DFT results

| compound | case | functional | remark | mean size of the quadrupole coupling C_Q of ¹¹⁵In (over all) [MHz] | mean size of the quadrupole coupling C_Q of ¹¹⁵In (over the 16 bonded to 5 O) [MHz] | mean size of the quadrupole coupling C_Q of ¹¹⁵In (over the 8 bonded to 6 O) [MHz] |
|---|---|---|---|---|---|---|
| low-density amorphous structure of InGaZnO4 at 5.24 grams per cubic centimetre | 24 In atoms, defect-free quenched configuration #6 | LAK on r2SCAN geometries | such values missed their lab check, which had only other elements; a learned potential made the glass | 216 | 235 | 177 |